Computed values

pristine TiN(100), reaction [C4H9S]* + MoO2(acac)2 → acac* + [C4H9S]MoO2(acac) (MoO2(acac)2 = bis(acetylacetonato)dioxomolybdenum) at a full inhibitor layer of butanethiol (bound by BuSH → C4H9S* + ½ H2; 5.6 per nm²), less one molecule per cell,, 10 Pa gas pressure, 1.78 nm² cell | transition-state theory on rev-vdW-DF2//r²SCAN+rVV10 (remark: not checked against measurements; a higher saddle may lie on the way; a structure isn't fully relaxed; from a constrained structure, not a true saddle; its electronic state is in doubt; other bonds change too; the reference layer relaxed to a lower form; with estimated vibrations) | log10 of the net rate per site in s⁻¹, ignoring competing reactions (150 °C) -41.5 | log10 of the net rate per site in s⁻¹, ignoring competing reactions (250 °C) -34.4 | log10 of the net rate per site in s⁻¹, ignoring competing reactions (350 °C) -29.6
bare (0001) face of ruthenium, reaction TiI4 → TiI3* + I* at a full inhibitor layer of aniline (bound by aniline → C6H6N* + ½ H2; 1.9 per nm²), 10 Pa gas pressure, 1.57 nm² cell | transition-state theory on rev-vdW-DF2//r²SCAN+rVV10 (remark: not checked against measurements; from a constrained structure, not a true saddle; other bonds change too; the inhibitors move aside, over an unknown barrier; with estimated vibrations) | log10 of the net rate per site in s⁻¹, ignoring competing reactions (250 °C) 4.0 | log10 of the net rate per site in s⁻¹, ignoring competing reactions (400 °C) 3.9 | log10 of the net rate per site in s⁻¹, ignoring competing reactions (550 °C) 3.9
OCH$_3$-terminated α-cristobalite SiO$_2$(101) (4.9 OCH$_3$/nm²), reaction OMe* + MoOCl4 → Cl* + MoOCl3(OMe), 10 Pa gas pressure, 1.63 nm² cell | transition-state theory on r²SCAN+rVV10 (remark: this method missed its lab check on sticking probabilities) | log10 of the net rate per site in s⁻¹, ignoring competing reactions (150 °C) -10.0 | log10 of the net rate per site in s⁻¹, ignoring competing reactions (250 °C) -8.4 | log10 of the net rate per site in s⁻¹, ignoring competing reactions (350 °C) -7.3 | log10 of the net rate per site in s⁻¹, ignoring competing reactions (450 °C) -6.5
NH$_2$/NH-terminated amorphous Si$_3$N$_4$ (4.3 NH$_2$/nm², 4.3 NH/nm²), reaction N-H* + Ru(EtCp)2 → N-Ru(EtCp)* + EtCpH (Ru(EtCp)2 = bis(ethylcyclopentadienyl)ruthenium) at a full inhibitor layer of octylphosphonic acid (bound by OctPO3H2 + NH2* → PC8H18O3* + NH3; 4.3 per nm²), 10 Pa gas pressure, 1.16 nm² cell | transition-state theory on r²SCAN+rVV10 (remark: not checked against measurements; from a constrained structure, not a true saddle; its edge-sharing tetrahedra may be unusually reactive; one patch of a glass that a learned potential made; other bonds change too; the final products' energy is unknown; the slab has a lower form; with estimated vibrations) | log10 of the net rate per site in s⁻¹, ignoring competing reactions (150 °C) -89.8 | log10 of the net rate per site in s⁻¹, ignoring competing reactions (250 °C) -72.9 | log10 of the net rate per site in s⁻¹, ignoring competing reactions (350 °C) -61.4
bare (111) face of copper, reaction C3H7O* + H2 → iPrOH + H* at a full inhibitor layer of isopropanol (bound by iPrOH → C3H7O* + ½ H2; 3.4 per nm²), 10 Pa gas pressure, 1.48 nm² cell | transition-state theory on rev-vdW-DF2//r²SCAN+rVV10 (remark: r2SCAN+rVV10 missed its lab check on layers' densities and losses) | log10 of the net rate per site in s⁻¹, ignoring competing reactions (150 °C) -3.2 | log10 of the net rate per site in s⁻¹, ignoring competing reactions (250 °C) -2.0 | log10 of the net rate per site in s⁻¹, ignoring competing reactions (350 °C) -1.3 | log10 of the net rate per site in s⁻¹, ignoring competing reactions (450 °C) -0.7
amorphous HfO$_2$ with 6.7 OH per 100 Å² of surface, reaction O-H* + Y(MeCp)3 → O-Y(MeCp)2* + MeCpH (Y(MeCp)3 = tris(methylcyclopentadienyl)yttrium) at a full inhibitor layer of (dimethylamino)trimethylsilane (bound by SiMe3(NMe2) + H* → SiC3H9* + C2H7N; 2.5 per nm²), 10 Pa gas pressure, 1.19 nm² cell | transition-state theory on HSE06-D3(BJ)//r²SCAN+rVV10 (remark: not checked against measurements; a surface atom is drawn up, over an unknown barrier; an unconfirmed saddle; one patch of a glass that a learned potential made; with estimated vibrations) | log10 of the net rate per site in s⁻¹, ignoring competing reactions (150 °C) -22.7 | log10 of the net rate per site in s⁻¹, ignoring competing reactions (250 °C) -19.0 | log10 of the net rate per site in s⁻¹, ignoring competing reactions (350 °C) -16.5
hydroxylated wurtzite ZnO(0001), with 5.6 bridging OH per nm², reaction [C4H9S]* + Ru(EtCp)2 → EtCp* + [C4H9S]Ru(EtCp) (Ru(EtCp)2 = bis(ethylcyclopentadienyl)ruthenium) at a full inhibitor layer of butanethiol (bound by BuSH + OH* → C4H9S* + H2O; 5.5 per nm²), 1.44 nm² cell, gas at 10 Pa | transition-state theory on rev-vdW-DF2//r²SCAN+rVV10 (remark: not checked against measurements; from a constrained structure, not a true saddle; the final products' energy is unknown; the polar slab has an unscreened field; with estimated vibrations) | log10 of the net rate per site in s⁻¹, ignoring competing reactions (150 °C) -102.5 | log10 of the net rate per site in s⁻¹, ignoring competing reactions (250 °C) -83.0 | log10 of the net rate per site in s⁻¹, ignoring competing reactions (350 °C) -69.8
bare (110) face of tungsten, reaction [C6H5N]H* + LaCp3 → [C6H5N]La(C5H5)2* + CpH (LaCp3 = tris(cyclopentadienyl)lanthanum) at a full inhibitor layer of aniline (bound by aniline → C6H6N* + ½ H2; 2.7 per nm²), 10 Pa gas pressure, 1.48 nm² cell | transition-state theory on r²SCAN+rVV10 (remark: not checked against measurements; with estimated vibrations) | log10 of the net rate per site in s⁻¹, ignoring competing reactions (150 °C) -6.4 | log10 of the net rate per site in s⁻¹, ignoring competing reactions (250 °C) -4.8 | log10 of the net rate per site in s⁻¹, ignoring competing reactions (350 °C) -4.4